Calculated properties

formula & space group & case & method & result & experiment \\
\hline
tetragonal Pb$_{2}$SeTe & P4/mmm, No. 123 & P = 1.5 GPa & DFT (PBEsol) & elastic constant C$_{44}$ 14.76 GPa; ν$_{H}$ 0.273; longitudinal sound velocity v$_{l}$ (polycrystalline) 3.322 km/s; v$_{t}$ (polycrystal) 1.855 km/s; θ$_{D}$^el 197.6 K & - \\
tetragonal CsNaAu$_{2}$ & P4/mmm, No. 123 & - & PET-OMat-S (machine-learned potential) & elastic constant C$_{44}$ 7.36 GPa & - \\
wurtzite InSb & - & - & PBE+D3 & elastic constant C$_{44}$ 16.36 GPa; ν$_{H}$ 0.294; Vickers hardness (empirical model) 3.042 GPa; longitudinal sound velocity v$_{l}$ (polycrystalline) 3.515 km/s; v$_{t}$ (polycrystal) 1.899 km/s; θ$_{D}$^el 192.6 K & InSb (F-43m): microindentation hardness 225 kgf/mm², longitudinal speed of sound 3.59 km/s (293 K), transverse speed of sound 1.91 km/s (293 K); InSb (sphalerite, F-43m): Poisson's ratio 0.27; InSb (zincblende, F-43m): Debye temperature 200 K (0 K) \\
In2Ga2AlP5 & R3m & - & MACE-MPA-0 (machine-learned potential) & elastic constant C$_{44}$ 32.41 GPa; ν$_{H}$ 0.293; Vickers hardness (empirical model) 5.523 GPa; longitudinal sound velocity v$_{l}$ (polycrystalline) 5.624 km/s; v$_{t}$ (polycrystal) 3.042 km/s; θ$_{D}$^el 354.7 K & - \\